Simulation summary

- Nb8Mn5Fe3 [Pm-3m]: SevenNet-l3i5 (machine-learned potential) ΔEf -0.11 eV atom⁻¹
- RhPt [I41/amd]: r²SCAN lattice parameter a 3.867 angstrom, unit-cell edge length c 7.756 angstrom, D_calc 17.06 g cm⁻³, mean distance to the closest neighbouring atom 2.735 angstrom, shortest nearest-neighbor distance 2.735 angstrom